DFT results

Q: What does r2SCAN give for KNaNbF6 (space group #15)?
A: The magnetic moment per atom is 0.11 μB per atom.

Task: estimate the r2SCAN+U result for Li2MgCr3(SO4)6 (space group #1).
Answer: magnetic moment per atom 0.28 μB per atom

Q: What does r2SCAN give for CrCo6Ga5 (space group #65)?
A: The magnetic moment per atom is 0.00 μB per atom.

Task: estimate the r2SCAN result for Ag6SbO6 (space group P-31c).
Answer: magnetic moment per atom 0.08 μB per atom

Q: What does r2SCAN give for Y4FeIn (space group #15)?
A: The magnetic moment per atom is 0.00 μB per atom.

Q: What does r2SCAN+rVV10 give for ZnMnAl4Se8 (space group #81)?
A: The magnetic moment per atom is 0.00 μB per atom.

Task: estimate the r2SCAN result for Cs2PuF6 (space group P-3m1).
Answer: magnetic moment per atom 0.44 μB per atom

Q: What does r2SCAN give for TaV2Sb (space group Ama2)?
A: The magnetic moment per atom is 0.00 μB per atom.

Q: What does r2SCAN+rVV10 give for Na2CeGeTe4 (space group #10)?
A: The magnetic moment per atom is 0.00 μB per atom.

Task: estimate the r2SCAN result for La4CoInSn (space group #63).
Answer: magnetic moment per atom 0.00 μB per atom

Q: What does r2SCAN+rVV10 give for Na2TlPuBr8 (space group #10)?
A: The magnetic moment per atom is 0.00 μB per atom.

Q: What does r2SCAN+U give for inverse trirutile Cr2WO6?
A: The magnetic moment per atom is 0.00 μB per atom.

Q: What does r2SCAN give for Sr2CuTeS5 (space group #36)?
A: The magnetic moment per atom is 0.00 μB per atom.

Task: estimate the r2SCAN result for Ti5Si2Bi (space group #140).
Answer: magnetic moment per atom 0.00 μB per atom

Task: estimate the r2SCAN result for Nb6CoAl (space group #200).
Answer: magnetic moment per atom 0.13 μB per atom

Q: What does r2SCAN give for Y4ZnSn3 (space group #25)?
A: The magnetic moment per atom is 0.05 μB per atom.

Q: What does r2SCAN give for SrLa5Mg4 (space group #123)?
A: The magnetic moment per atom is 0.00 μB per atom.

Task: estimate the r2SCAN+U+rVV10 result for Cs2VBr4 (space group #139).
Answer: magnetic moment per atom 0.00 μB per atom

Task: estimate the r2SCAN+rVV10 result for NaAgReCl6 (space group #163).
Answer: magnetic moment per atom 0.00 μB per atom

Q: What does r2SCAN+rVV10 give for La2Co2Si (space group #166)?
A: The magnetic moment per atom is 0.00 μB per atom.

Q: What does r2SCAN give for UAu2Al (space group #62)?
A: The magnetic moment per atom is 0.00 μB per atom.

Task: estimate the r2SCAN result for Ba2InNpO6 (space group #225).
Answer: magnetic moment per atom 0.00 μB per atom

Task: estimate the r2SCAN result for MnCoZn2 (space group #139).
Answer: magnetic moment per atom 1.25 μB per atom

Task: estimate the r2SCAN+U+rVV10 result for Rb2BaMnI6 (space group #148).
Answer: magnetic moment per atom 0.00 μB per atom

Q: What does r2SCAN give for CuB2S4O16 (space group P-1)?
A: The magnetic moment per atom is 0.04 μB per atom.

Q: What does r2SCAN+rVV10 give for NbSI (space group #216)?
A: The magnetic moment per atom is 0.17 μB per atom.

Task: estimate the r2SCAN result for AgCd2(BO3)2 (space group P-1).
Answer: magnetic moment per atom 0.00 μB per atom

Q: What does r2SCAN give for Li2AgRuF8 (space group Cmmm)?
A: The magnetic moment per atom is 0.00 μB per atom.

Task: estimate the r2SCAN+rVV10 result for CsCeTe2 (space group #194).
Answer: magnetic moment per atom 0.00 μB per atom

Q: What does r2SCAN+U+rVV10 give for chromium tetrafluoride (CrF4) (space group #14)?
A: The magnetic moment per atom is 0.40 μB per atom.

Q: What does r2SCAN give for MnIrGe (space group #189)?
A: The magnetic moment per atom is 1.35 μB per atom.

Q: What does r2SCAN+rVV10 give for C32H28Cl4CuN6O2 (space group #2)?
A: The magnetic moment per atom is 0.01 μB per atom.